Computed values

At the r2SCAN level, BaCaPd4Sn2 [P-6m2] shows an energy of formation of -0.73 eV per atom. At the r2SCAN level, Hf5ZrZn6 [Immm] shows an energy of formation of -0.25 eV per atom. At the r2SCAN+rVV10 level, NaTlF2 [P4/nmm] shows an energy of formation of -2.37 eV per atom. According to r2SCAN+rVV10, CsRb(SeH)2 [I4/m] has an energy of formation of -0.86 eV per atom. According to r2SCAN+rVV10, Ca2IClF2 [P4mm] has an energy of formation of -3.32 eV per atom. According to r2SCAN+rVV10, C16H16ClMnN2O3 [P21] has an energy of formation of -0.28 eV per atom. According to r2SCAN, HfMnB4 [P6/mmm] has an energy of formation of -0.68 eV per atom. At the r2SCAN+U+rVV10 level, TlMnNpCl6 [P-31c] shows an energy of formation of -1.83 eV per atom. At the r2SCAN level, Np5Ge4 [P6_3/mcm] shows an energy of formation of -0.60 eV per atom. According to r2SCAN, ScInTeO6 [P312] has an energy of formation of -2.05 eV per atom. According to r2SCAN+rVV10, Bi2SbS4I [C2/m] has an energy of formation of -0.38 eV per atom. At the r2SCAN level, Sr2Mg4Sn3Ge [P-4m2] shows an energy of formation of -0.47 eV per atom.